Calculated properties

1. bare Cu(111), bis(cyclopentadienyl)dimethylhafnium adsorbed on a full inhibitor layer of butanethiol (bound by BuSH → C4H9S* + ½ H2; 6.1 per nm²), less one molecule per cell,, 1.48 nm² cell, gas at 10 Pa: transition-state theory on rev-vdW-DF2//r²SCAN+rVV10 (remark: not checked against measurements; with estimated vibrations) base-10 logarithm of the equilibrium fractional coverage of the intact adsorbate at 250 °C, without reactions -9.9